## Li8Ba3Ca3Si4N12 (C2/m, no. 12)
DD-r2SCANH with spin-orbit coupling results
excess of the smallest direct bandgap over the fundamental bandgap at the DD-r2SCANH level: 0.02 eV

## zinc uranate (Imma, no. 74)
DD-r2SCANH with spin-orbit coupling results
excess of the smallest direct bandgap over the fundamental bandgap at the DD-r2SCANH level: 0.03 eV

## MgTiGe3O9 (R-3)
DD-r2SCANH with spin-orbit coupling results
excess of the smallest direct bandgap over the fundamental bandgap at the DD-r2SCANH level: 0.21 eV

## BeMoO4 (Pm-3n)
DD-r2SCANH with spin-orbit coupling results
excess of the smallest direct bandgap over the fundamental bandgap at the DD-r2SCANH level: 0.00 eV